1. amorphous InGaZnO4 (a-InGaZnO4), Zn atom (bonded to 4 O; 3.23 Å from the defect) at interstitial H (charge -1; as H on metal; nearest metals In at 1.9 Å, In at 1.9 Å, Ga at 2.8 Å, Ga at 2.8 Å and Zn at 3.2 Å): r²SCAN (remark: such values missed their lab check; a learned potential made the glass; usually not the lowest form at this charge; includes a lasting rearrangement of the glass) quadrupole coupling C_Q of ⁶⁷Zn 33.0 MHz, field-gradient asymmetry η 0.71
2. elementary step CH3NH* → CH3* + NH* on RhAl(110) with mixed Al/Rh termination: harmonic transition-state theory on optB88-vdW//rev-vdW-DF2 (remark: the same calculation in rev-vdW-DF2 missed its lab check on barriers) log10 of the forward rate constant in s⁻¹ (200 °C) -3.5, log10 of the forward rate constant in s⁻¹ (300 °C) -0.6, log10 of the forward rate constant in s⁻¹ (400 °C) 1.5, log10 of the backward rate constant in s⁻¹ (300 °C, per site at unit coverages) -2.9
3. free-standing (110) slab of tetragonal (P42/nmc) ZrO2 with 2 cation layers, hkl relative to a 3.6 Å × 3.6 Å × 5.2 Å cell, unpassivated, symmetry enforced: one-shot HSE06 on r2SCAN+rVV10 orbitals and geometries (remark: not checked against measurements; keeps its phase only while its symmetry is held; the k-mesh can miss a band edge) ionisation energy (mean of both faces) 6.79 eV, electron affinity (mean of both faces) 3.25 eV, theoretical band gap (counting any surface states) 3.54 eV
4. LiRhGa2 (Fm-3m), r2SCAN structure: HSE06 + Boltzmann transport with a constant mean free path (remark: the same calculation in r2SCAN missed its lab check) ordinary weak-field Hall coefficient at 295 K (negative if electron-like) 0.635 ×10⁻¹⁰ m³/C
5. gas-phase dissociative ionization e⁻ + SnH2(NCMe) → SnH(NCMe) + H⁺ + 2 e⁻, NCMe: acetonitrile: r2SCAN-D4//ωB97X-D3(BJ) (remark: not checked against measurements) thermochemical threshold energy at 0 K 16.21 eV
6. gas-phase reaction Si(OEt)4 → SiH(OEt)3 + MeCHO: PBE0-D3(BJ) magnitude of the transition state's imaginary frequency 488 cm-1, C-H distance in the transition state (breaking bond) 1.575 Å, Si-O distance in the transition state (breaking bond) 2.106 Å, Si-H distance in the transition state (forming bond) 1.582 Å
7. gas-phase reaction BiMe2(OiPr) → BiMe2 + OiPr: a collision-limit estimate on ωB97M-V//PBE0-D3(BJ) (remark: not checked against measurements) log10 of an upper bound on the high-pressure rate constant in s⁻¹ (200 °C) -8.9, log10 of an upper bound on the high-pressure rate constant in s⁻¹ (300 °C) -4.0, log10 of an upper bound on the high-pressure rate constant in s⁻¹ (400 °C) -0.6
8. Cl⁻ binding to [Ga(H2O)6]³⁺ in water to give [GaCl(H2O)5]²⁺ and H2O: ωB97M-V/SMD//B3LYP-D4 with no outer waters (remark: this method missed its lab check; the method's mean absolute error on like measurements is 8.1 log units) log10 of the binding constant at 25 °C 11.7, standard Gibbs energy of reaction at 25 °C -66.5 kJ/mol
9. breakup of surface-bound SiCl3OC(CH3)(CHC(CH3)(O)) into surface-bound acac and SiCl3 fragments on the PtSi(011) slab terminated by silicon (bulk cell edges b < a < c), acac: acetylacetonate: r2SCAN+rVV10//rev-vdW-DF2 (remark: the same calculation in rev-vdW-DF2 missed its lab check; a lower, chelated state may have been missed; only an estimate, as no saddle converged) activation barrier from the adsorbed reactant 1.41 eV
10. pair of neutral B and Si atoms in vacuum, lowest potential curve found, separated-atom asymptote set to zero: scalar-relativistic CCSD(T) (remark: not checked against measurements) interaction energy (0.07 Å apart) 9136.1 eV, interaction energy (0.1 Å apart) 5437.2 eV, interaction energy (0.125 Å apart) 3821.9 eV, interaction energy (0.15 Å apart) 2823.7 eV, interaction energy (0.2 Å apart) 1717.8 eV, interaction energy (0.25 Å apart) 1148.2 eV
11. CHF2⁻ formation through loss of neutral CH2F in DEA to gaseous CH2FCHF2, parent molecule: 1,1,2-trifluoroethane: r2SCAN-D4//ωB97X-D3(BJ) (remark: not checked against measurements) thermochemical threshold energy at 0 K 3.16 eV
12. monolayer MoSe2 capped with one layer of H-WSTe (inner S, central W, outer Te) in the AbA CbC arrangement, stacking sequence read from the bottom up, capital letters denote anions, lattice-matched by strain: DFT-LDA (remark: not checked against measurements) valence band maximum relative to the vacuum above -3.845 eV, conduction band minimum relative to the vacuum above -3.320 eV